Simulation summary

Q: What does r²SCAN give for Li7AsN4 (space group P42/nmc)?
A: The quadrupole coupling size (N) is 3.05 MHz and the highest NQR line (N) is 2.50 MHz.

Q: What does r²SCAN give for TiCoB (space group Pnma, no. 62)?
A: The quadrupole coupling size (Co) is 28.1 MHz, the highest NQR line (Co) is 5.58 MHz, the field gradient Vzz (B) is 0.24 ×10²¹ V/m², the field gradient's asymmetry (B) is 0.33, the quadrupole coupling size (B) is 0.238 MHz and the highest NQR line (B) is 0.121 MHz.

Q: What does r²SCAN give for SrLaIr<sub>4</sub>Ge<sub>4</sub> (space group P4/mmm, no. 123)?
A: The quadrupole coupling size (La) is 48.2 MHz and the highest NQR line (La) is 10.3 MHz.

Q: What does r²SCAN+rVV10 give for Na<sub>2</sub>UTi<sub>2</sub>Te<sub>6</sub> (space group C2/m, no. 12)?
A: The quadrupole coupling size (Ti) is 12.0 MHz and the highest NQR line (Ti) is 2.57 MHz.

Q: What does r²SCAN+rVV10 give for Cu<sub>2</sub>HgI<sub>2</sub>Cl<sub>2</sub> (space group P2, no. 3)?
A: The quadrupole coupling size (Cl) is 16.2 MHz and the highest NQR line (Cl) is 8.23 MHz.

Q: What does r²SCAN+rVV10 give for Cs3Rb2BaBr6 (space group C2/m)?
A: The quadrupole coupling size (Ba) is 11.8 MHz and the highest NQR line (Ba) is 6.07 MHz.

Q: What does r²SCAN give for SrCuScS3 (space group Cmcm)?
A: The quadrupole coupling size (Cu) is 4.68 MHz, the highest NQR line (Cu) is 2.59 MHz, the field gradient Vzz (Sc) is 0.76 ×10²¹ V/m², the field gradient's asymmetry (Sc) is 0.13, the quadrupole coupling size (Sc) is 4.05 MHz and the highest NQR line (Sc) is 0.867 MHz.

Q: What does r²SCAN give for Ag3Ga2Al2 (space group C2/m)?
A: The quadrupole coupling size (Al) is 6.68 MHz and the highest NQR line (Al) is 1.94 MHz.